Computed values

Compound	Symmetry	Functional	Lowest optical phonon at the zone centre (negative if imaginary) [cm⁻¹]
AgIn₂SbTe₂	I4̄m2, tetragonal	rVV10	24.52